Within TASK, a near-interface V_N–O defect in the Al2O3/Al0.25Ga0.75N(0001) stack (1.5 Å inside Al0.25Ga0.75N from interface 1, Al2O3/Al0.25Ga0.75N on the (0001) Ga face) (remark: one site in one model; shallow levels aren't counted) is found to have a stable defect charge at EF − EV = 0, with EV that of Al0.25Ga0.75N of 1 e and a q(EF = E_CBM), Al0.25Ga0.75N of -1 e. gallium on the silicon site near the interface of SiO2 on polar-face Al0.25Ga0.75N (1.8 Å into the a-SiO2 layer from interface 1 with the (0001) metal face of Al0.25Ga0.75N, bonded to 4 O) was studied in HISS (remark: one site in one model; shallow levels aren't counted), where its stable defect charge at EF − EV = 0, with EV that of Al0.25Ga0.75N equals 1 e and its q(EF = E_CBM), Al0.25Ga0.75N equals -1 e.